Task: estimate the r2SCAN on r2SCAN+rVV10 geometries result for a surface Hf atom (bonded to 6 O, and to O of the adsorbate; 1.3 Å below the adsorbate-free surface's top heavy atom) beside intact adsorbed EtCOOH on clean monoclinic HfO2(-111) surface (surface coverage 0.76 nm⁻²) (remark: at best metastable, as a reacted form is lower; a bond of the surface opens).
Answer: Bader charge of Hf (ground state) 2.64 e and Bader charge of Hf (with the core hole, counting its charge) 2.79 e